First-principles data

At the r²SCAN level, CsAgCdS2 (space group P2/c) shows a formation energy of -0.86 eV per atom.
At the vdW-DF-cx level, rhombohedral Sb4Se3 (space group R-3m, no. 166) (remark: doubtful: it includes the strain energy of another functional's geometry) shows a formation energy of -0.21 eV per atom.
At the PET-OMat-S (machine-learned potential) level, Pt3AgRu4 (space group P2/m) shows a formation energy of 0.11 eV per atom.
According to r²SCAN, spinel nickel orthogermanate has a formation energy of -1.50 eV per atom.
At the PBEsol level, hexagonal ordered ScP0.5Sb0.5 (space group P63/mmc, no. 194) shows a formation energy of -1.26 eV per atom.
At the PBEsol level, IrSb (space group F-43m) shows a formation energy of 0.33 eV per atom.
At the PBEsol level, orthorhombic lead copper oxide (PbCu2O3) (space group Pmmn, no. 59) shows a formation energy of -0.71 eV per atom.
According to N12, monoclinic copper tin antimonide (CuSn2Sb3) (space group Cc, no. 9) (remark: doubtful: it includes the strain energy of another functional's geometry) has a formation energy of 0.04 eV per atom.
According to r²SCAN, orthorhombic cesium rubidium magnesium iodide (CsRbMgI4) (space group Cmmm, no. 65) has a formation energy of -1.65 eV per atom.
At the PBEsol level, MoGe2 (space group P6222) shows a formation energy of -0.19 eV per atom.
At the LAK level, monoclinic Cd2Ca3AsP3 (space group Cm, no. 8) (remark: doubtful: it includes the strain energy of another functional's geometry) shows a formation energy of -0.83 eV per atom.
At the r²SCAN level, tetragonal AlGaSnBi2 intermetallic (space group P42/mmc, no. 131) (remark: doubtful: it includes the strain energy of another functional's geometry) shows a formation energy of 0.25 eV per atom.
At the SCAN level, trigonal cesium lithium silver fluoride (CsLiAgF6) (space group P-31c, no. 163) (remark: doubtful: it includes the strain energy of another functional's geometry) shows a formation energy of -1.97 eV per atom.
At the PBEsol level, hexagonal Mn2SbN (space group P-6m2, no. 187) (remark: not the ground state) shows a formation energy of 0.15 eV per atom.
At the PET-OMat-S (machine-learned potential) level, triclinic ordered AgBS0.5Se1.5 (space group P1, no. 1) (P1 site ordering, fraction of unlike pairs = 42%) shows a formation energy of -0.10 eV per atom.
At the LDA level, trigonal AgAu2CuIn2 intermetallic (space group P3m1, no. 156) (remark: doubtful: it includes the strain energy of another functional's geometry) shows a formation energy of -0.03 eV per atom.